Simulation summary

compound  symmetry  method  volume [Å³/atom]
Na2AuTeI6  P1  r²SCAN+rVV10  38.1
copper gold telluride CuAu3Te2  No. 166  r²SCAN+rVV10  26.8